Calculated properties

thermal atomic layer deposition of MoSi2 on the Si-terminated (10-11) surface of hexagonal MoSi2 using MoO2Br2 followed by SiH3Cl, doses: 10 Pa for 2 s then 100 Pa for 10 s, with 5 s purges / a mean-field microkinetic model on RPBE//rev-vdW-DF2 (worse than guessing on published processes) (remark: this model missed its lab check; some by-products' volatility is assumed; saturation is unsure, as dense layers rebuild the surface; no growth of MoSi2, with solid SiO2 favoured; that may be false, as this functional puts deposition too far uphill) / net number of Mo atoms deposited per unit area per cycle at 400 °C 0.021 atoms/nm² / net number of Si atoms deposited per unit area per cycle at 400 °C 0.043 atoms/nm²